Computed values

With r2SCAN+rVV10, we obtain for Mg7Hg6MoTe13I (space group R3) a maximum local moment m_max of 3.08 μB, a saturation magnetic polarisation J_s of 0.00 T, an abs((N_↑ − N_↓)/(N_↑ + N_↓)) at E_F of 0.00 % and a min(E_non-FM) − E_FM of -13 meV per magnetic atom.

Calculations on FeLi2O2 (space group C2/m) with HSE06 yield a maximum local moment m_max of 3.35 μB, a saturation magnetic polarisation J_s of 0.00 T and a min(E_non-FM) − E_FM of -1 meV per magnetic atom.